formula & case & theory & remark & result \\
\hline
free-standing HfO$_{2}$ slab (parent phase: antipolar orthorhombic Pbca, orientation: (100), cation layers: 6) & indexed on a 10.0 × 5.2 × 5.0 Å cell, with 2 × (O replaced by 2 F) on each face per 26 Å² cell & HSE06 on r2SCAN+rVV10 geometries & not checked against measurements & surface energy (mean of both faces, relative to the crystal and free HF and H2O at 0 K) -0.96 J/m²; energy relative to the bulk monoclinic (P21/c) phase and free HF and H2O at 0 K -205.5 meV per cation; energy of the crystal that it was cut from relative to the bulk monoclinic (P21/c) phase 57.8 meV per cation; energy change from the bare film (per O replaced by 2 F, taking up HF and giving off H2O, negative if favorable) -2.391 eV; magnitude of the difference between its faces' vacuum levels 0.00 eV; change in ionisation energy from the bare film (from the bulk band edge, mean of both faces) -0.06 eV \\
a free-standing (011) film of 12 cation layers cut from polar orthorhombic (Pca21) Hf0.5Zr0.5O2 & polar axis c, Hf and Zr in alternate planes, with 1 × (OH⁻ added on the positive face and H⁺ added on the negative face) per 37 Å² cell & r2SCAN on r2SCAN+rVV10 geometries & not checked against measurements & surface energy (mean of both faces, relative to the crystal and free H2O at 0 K) 1.18 J/m²; energy relative to the bulk monoclinic (P21/c) phase and free H2O at 0 K 284.1 meV per cation; energy of the crystal that it was cut from relative to the bulk monoclinic (P21/c) phase 54.6 meV per cation \\
a free-standing (111) film of 5 cation layers cut from polar orthorhombic (Pca21) ZrO2 & polar axis c, with 1 × (O replaced by N on the positive face and O replaced by F on the negative face) per 46 Å² cell & r2SCAN+rVV10 & not checked against measurements & surface energy (mean of both faces, relative to the crystal and free HF and NH3 and H2O at 0 K) 1.60 J/m²; energy relative to the bulk monoclinic (P21/c) phase and free HF and NH3 and H2O at 0 K 491.6 meV per cation; energy of the crystal that it was cut from relative to the bulk monoclinic (P21/c) phase 34.8 meV per cation; energy change from the bare film (per pair of charges put on the faces, taking up HF and NH3 and giving off H2O, negative if favorable) 0.060 eV; vacuum level at the polarization's positive face minus that at its negative face -0.31 eV; change in ionisation energy from the bare film (from the bulk band edge, mean of both faces) -0.44 eV \\